Computed values

When Sn at the (20-21)[1-210] symmetric tilt grain boundary in hcp Ru (1.39 solute atoms per nm²) is calculated with RPBE (remark: the same calculation in r2SCAN missed its lab check), the E_seg at the most stable site (reference: most stable site in bulk Ru, negative = bound) is -0.95 eV.